Simulation summary

- substitutionally In-doped Zn2SnO4 (P4122) (6.25% of Zn sites, 1.5×10²¹ cm⁻³), periodically repeated neutral dopants, site with 6 O neighbors and point symmetry 2, r2SCAN lattice constants of the pristine host, no SOC: r2SCAN (remark: not checked against measurements; another form is close in energy, and other methods may prefer it) ΔE on doping of the lowest split VBM level -0.237 eV, spectral weight of the lowest sublevel of the split valence band edge 13 %, ΔE on doping of the 2nd-lowest split VBM level -0.051 eV, spectral weight carried by the second-lowest component of the split valence band maximum 47 %, doping-induced energy shift of the 3rd-lowest sublevel of the split valence band edge 0.006 eV, spectral weight of the third-lowest split valence-band-edge level 31 %
- anatase-phase TiO2 (space group I41/amd) with 1.56% of the Ti atoms replaced by Si (4.6×10²⁰ cm⁻³), periodically doped with neutral impurities, r2SCAN cell parameters from before doping, excluding SOC: TASK on r2SCAN geometries (remark: not checked against measurements) ΔE on doping of the lowest split VBM level -0.033 eV, spectral weight of the lowest sublevel of the split valence band edge 49 %, ΔE on doping of the 2nd-lowest split VBM level 0.076 eV, spectral weight carried by the second-lowest component of the split valence band maximum 46 %
- BAs (F-43m) with Mg on 6.25% of the B sites (2.3×10²¹ cm⁻³), periodic array of neutral dopants, at the undoped r2SCAN lattice, no spin-orbit coupling: LAK on r2SCAN geometries (remark: not checked against measurements) ΔE on doping of the lowest split VBM level -1.185 eV, spectral weight of the lowest sublevel of the split valence band edge 19 %, ΔE on doping of the 2nd-lowest split VBM level 0.434 eV, spectral weight carried by the second-lowest component of the split valence band maximum 76 %
- O-doped Si (Fd-3m, 3.12 at.% substitutional O, 1.5×10²¹ cm⁻³), ordered neutral dopants, lattice constants fixed at pristine r2SCAN values, dopant site symmetry mm2, SOC neglected: r2SCAN (remark: not checked against measurements; the host is distorted throughout the cell) ΔE on doping of the lowest split VBM level -0.320 eV, spectral weight of the lowest sublevel of the split valence band edge 41 %, ΔE on doping of the 2nd-lowest split VBM level 0.123 eV, spectral weight carried by the second-lowest component of the split valence band maximum 28 %, doping-induced energy shift of the 3rd-lowest sublevel of the split valence band edge 0.964 eV, spectral weight of the third-lowest split valence-band-edge level 14 %
- carbon-doped InP (F-43m) with a dopant concentration of 3.1×10²⁰ atoms/cm³ (1.56% of the indium replaced), neutral dopants in periodic images, cell of undoped host at r2SCAN+rVV10, 3m, no SOC: r2SCAN (remark: not checked against measurements; another form is close in energy, and other methods may prefer it) shift due to doping of the lowest-energy majority-spin level arising from the splitting of the valence band maximum (VBM) -0.090 eV, spectral weight (SW) of the lowest-energy majority-spin level arising from VBM splitting 15 %, ΔE_VBM (doped − undoped, 2nd-lowest sublevel, maj. spin) -0.011 eV, spectral weight of the second-lowest VBM-derived level (majority spin) 63 %, majority-spin shift on doping of the third-lowest sublevel of the split valence band edge 0.300 eV, spectral weight of the third-lowest level into which the valence band edge splits, majority spin 15 %
- carbon-doped c-BN (F-43m) (C on 6.25% of B sites, 5.3×10²¹ C atoms per cm³), periodic impurity array (q = 0), undoped r2SCAN latt. params., site sym. 3m, w/o SOC: TASK on r2SCAN geometries (remark: not checked against measurements; the valence band edge is ill-defined) doping-induced shift of the lowest level of the split valence band edge (minority spin) -1.337 eV, minority-spin spectral weight carried by the lowest level arising from the splitting of the valence band maximum (VBM) 8 %, shift due to doping of the second-lowest minority-spin level arising from the splitting of the valence band maximum (VBM) -0.124 eV, spectral weight of the second-lowest minority-spin level derived from the valence-band edge 64 %, minority-spin ΔE of the third-lowest split VBM level relative to the undoped VBM 0.712 eV, spectral weight of the third-lowest split valence-band-edge level in the minority-spin channel 24 %